DFT results

* SnVO(PO4) (P-1), (001)-oriented surface, SnO termination above O: r2SCAN+U shift of the outer Sn atoms toward the vacuum, relative to the slab midplane -0.07 angstrom, shift of the outer O atoms toward the vacuum, relative to the slab midplane 0.02 angstrom
* Li2CuO2 (C2/m), (100)-oriented surface, Li termination above O: r2SCAN meta-GGA shift of the outer Li atoms toward the vacuum, relative to the slab midplane -0.30 angstrom
* cristobalite-type BAsO4 (I-4), (100)-oriented surface, O termination above O: r2SCAN meta-GGA shift of the outer O atoms toward the vacuum, relative to the slab midplane 0.08 angstrom
* MgZnO2 (Pna21), (010)-oriented surface, MgZnO2 termination above MgZnO2, pattern: 2 of 2 that end so: r2SCAN meta-GGA shift of the outer O atoms toward the vacuum, relative to the slab midplane -0.01 angstrom, shift of the outer Zn atoms toward the vacuum, relative to the slab midplane -0.26 angstrom, shift of the outer Mg atoms toward the vacuum, relative to the slab midplane -0.10 angstrom
* ZrTiInN (P-3m1), (10-11)-oriented surface, a half layer of N termination above In: r2SCAN meta-GGA shift of the outer N atoms toward the vacuum, relative to the slab midplane -0.13 angstrom
* Y5Mg13Cu5 (Cmcm), (001)-oriented surface, a half layer of Mg termination above Mg and Mg: r2SCAN meta-GGA shift of the outer Mg atoms toward the vacuum, relative to the slab midplane -0.23 angstrom
* BiZnF6 (P-31c), (0001)-oriented surface, a half layer of Zn termination above 3 F: r2SCAN meta-GGA shift of the outer Zn atoms toward the vacuum, relative to the slab midplane -2.73 angstrom
* InOF (Fddd), (001)-oriented surface, a half layer of F termination above O: r2SCAN meta-GGA shift of the outer F atoms toward the vacuum, relative to the slab midplane -0.12 angstrom
* BaAu2O4 (I41/a), (101)-oriented surface, a half layer of Au termination above Ba: r2SCAN meta-GGA shift of the outer Au atoms toward the vacuum, relative to the slab midplane -0.51 angstrom
* Cs2WS4 (Pnma), (001)-oriented surface, Cs termination above 2 S: r2SCAN+rVV10 shift of the outer Cs atoms toward the vacuum, relative to the slab midplane 0.03 angstrom
* KNa2FeO3 (Pnma), (001)-oriented surface, 2 Na termination above O: r2SCAN+U shift of the outer Na atoms toward the vacuum, relative to the slab midplane -0.28 angstrom
* CuH (P63mc), (21-30)-oriented surface, CuH termination above CuH: r2SCAN meta-GGA shift of the outer Cu atoms toward the vacuum, relative to the slab midplane -0.40 angstrom, shift of the outer H atoms toward the vacuum, relative to the slab midplane 0.17 angstrom
* Bi2Se3 (C2/m), (40-1)-oriented surface, Se termination above Bi, Se, Bi and Se: r2SCAN+rVV10 shift of the outer Se atoms toward the vacuum, relative to the slab midplane -0.48 angstrom
* La5Ir2O12 (C2/m), (100)-oriented surface, 2 La termination above 4 O: r2SCAN meta-GGA shift of the outer La atoms toward the vacuum, relative to the slab midplane -0.25 angstrom
* PbBiO(AsO4) (C2/m), (001)-oriented surface, O termination above As: r2SCAN meta-GGA shift of the outer O atoms toward the vacuum, relative to the slab midplane -0.30 angstrom
* LaBiOSe2 (P4/nmm), (001) surface, ending in Se over Bi: r2SCAN+rVV10 shift of the outer Se atoms toward the vacuum, relative to the slab midplane 0.00 angstrom
* 6H-perovskite Ba3LaIr2O9, (001)-oriented surface, a half layer of BaO termination above O: r2SCAN meta-GGA shift of the outer O atoms toward the vacuum, relative to the slab midplane 0.19 angstrom, shift of the outer Ba atoms toward the vacuum, relative to the slab midplane 0.17 angstrom
* La2N2Se (C2/c), (31-1)-oriented surface, N termination above La: r2SCAN meta-GGA shift of the outer N atoms toward the vacuum, relative to the slab midplane -0.04 angstrom
* BaMgF4 (Cmc21), (110)-oriented surface, F termination above Ba: r2SCAN meta-GGA shift of the outer F atoms toward the vacuum, relative to the slab midplane -0.17 angstrom
* Ca2CuZn2P3 (P63/mmc), (0001)-oriented surface, Zn termination above P: r2SCAN meta-GGA shift of the outer Zn atoms toward the vacuum, relative to the slab midplane -0.22 angstrom
* RuRhZnSn (F-43m), (110)-oriented surface, RuRhZnSn termination above RuRhZnSn: r2SCAN meta-GGA shift of the outer Ru atoms toward the vacuum, relative to the slab midplane -0.10 angstrom, shift of the outer Rh atoms toward the vacuum, relative to the slab midplane -0.10 angstrom, shift of the outer Zn atoms toward the vacuum, relative to the slab midplane 0.03 angstrom, shift of the outer Sn atoms toward the vacuum, relative to the slab midplane 0.13 angstrom
* BaLa2PdO5 (P4/mbm), (100)-oriented surface, La termination above 2 O: r2SCAN meta-GGA shift of the outer La atoms toward the vacuum, relative to the slab midplane -0.20 angstrom
* Tl2CeP2S7 (P21/c), (001)-oriented surface, TlS termination above P: r2SCAN+rVV10 shift of the outer S atoms toward the vacuum, relative to the slab midplane -0.10 angstrom, shift of the outer Tl atoms toward the vacuum, relative to the slab midplane -0.64 angstrom
* K3NbS4 (Pnma), (011)-oriented surface, S termination above S: r2SCAN+rVV10 shift of the outer S atoms toward the vacuum, relative to the slab midplane 0.07 angstrom